1. tin(IV) pyrophosphate (SnP2O7) (space group P-1), at 600 kelvin: r2SCAN 50% thermal conductivity accumulation frequency 68 cm-1, 90% thermal conductivity accumulation frequency 368 cm-1
2. NaFe(SeO4)2 (space group C2/m), at 300 K: r2SCAN+U 50% thermal conductivity accumulation frequency 62 cm-1, 90% thermal conductivity accumulation frequency 224 cm-1
3. K6CoS4 (space group P63mc), at 300 kelvin: r2SCAN+rVV10 50% thermal conductivity accumulation frequency 36 cm-1, 90% thermal conductivity accumulation frequency 88 cm-1
4. AuAsO3 (space group C2/m), at 300 kelvin: r2SCAN 50% thermal conductivity accumulation frequency 66 cm-1, 90% thermal conductivity accumulation frequency 216 cm-1